First-principles data

When the recoil ejection of CuH from the surface of pristine Cu(111) after an uptake of 13.7 H atoms nm⁻² (CuH incl. shared ligands, outward surface-normal kick, 9 Cu-Cu, 2 Cu-H, 2 H-Cu surface bonds, Cu 0.79 Å below the top atom, 0.66 nm² cell, 0 K) is calculated with r2SCAN meta-GGA, the mean length of the Cu-Cu bonds anchoring it to the surface, before the kick is 2.58 Å, the pre-kick mean Cu-H bond length to the surface is 1.74 Å, the pre-kick mean H-Cu bond length to the surface is 1.69 Å, the Cu-H bond distance internal to the group, pre-kick is 1.74 Å, the total Bader charge of the group before recoil is 0.00 e and the net Bader charge of the kicked copper atom prior to recoil is 0.25 e.